Simulation summary

r2SCAN+rVV10 gives initially unpassivated cubic TaN(100) with chlorine adsorbed to an areal density of 7.8 atoms/nm² (cell area 0.77 nm²) (remark: from a provisional projection; r2SCAN+rVV10's magnetism here may be an artefact; the starting surface has a lower form) a back-bond strength as mean ICOHP before modification, Ta–N bonds that stay intact at surface Ta bonding to 1 added Cl of -4.08 eV and a mean ICOHP per intact Ta–N back bond in the modified surface, surface Ta carrying 1 added Cl of -3.77 eV.